formula & system & theory & distance from F to the nearest surface Cu atom [Å] & d$_{max}$(F–Cu_surf) [Å] & height z (z = 0 at the top heavy atom of the adsorbate-free surface) [Å] \\
\hline
bare Cu(111) & F atom (bonded to 3 Cu of the surface) of adsorbed atomic F, coverage 1.14 per nm² & r2SCAN+rVV10 & 2.05 & 2.07 & 1.4 \\